First-principles data

## Si(111), with one H on each top Si atom, after adsorbing 6.9 H per nm², removal of one surface atom as SiH2(g), 1.15 nm² cell
r2SCAN+rVV10 results
remark: not checked against measurements; a rebuilt layer, which a real surface needn't reach; an upper bound
minimum removal energy over the sites sampled, any ligands coming from the surface: 2.61 eV